Simulation summary

Rh-Co-Cu-Al compound RhCoCu2Al6 (P3m1), (11-20)-oriented surface, 6.1 Å thin film by vdW-DF -> density of states within about 0.2 eV of the Fermi energy 0.560 states/eV per atom
LaNiRuGe$_2$ (lanthanum nickel ruthenium germanide) (No. 119), (100) face, slab thickness = 12.2 Å by hybrid DFT (HSE06) -> density of states within about 0.2 eV of the Fermi energy 0.283 states/eV per atom
MnNi$_5$ intermetallic, (10$\bar{1}$0) slab, ~7 Å slab cut parallel to {11-20} of the hexagonal parent structure, with Co occupying the outermost Ni sites by DFT (PBEsol) -> density of states within about 0.2 eV of the Fermi energy 1.203 states/eV per atom, spin polarization near E$_F$ -61.60 %, largest local magnetic moment (spin contribution) 2.931 μ_B
Mo$_2$VS$_3$Se$_3$ (No. 8), freestanding sheet, 2-layer by DFT (LDA) -> density of states within about 0.2 eV of the Fermi energy 0.435 states/eV per atom
paolovite (Pd$_2$Sn), (010) face, slab thickness = 8.7 Å by DFT (PBEsol) -> density of states within about 0.2 eV of the Fermi energy 0.505 states/eV per atom
YTe2 (P4/nmm), (100) surface, 6.6 Å film by HSE12s -> density of states within about 0.2 eV of the Fermi energy 0.656 states/eV per atom
Ag$_3$Cu intermetallic (No. 129), (100) face, slab thickness = 8.5 Å by mBEEF (remark: doubtful) -> density of states within about 0.2 eV of the Fermi energy 0.349 states/eV per atom
SrNi$_2$Ge$_2$ (strontium nickel germanide) (No. 139), (101) face, slab thickness = 15.3 Å by vdW-DF2 -> density of states within about 0.2 eV of the Fermi energy 0.537 states/eV per atom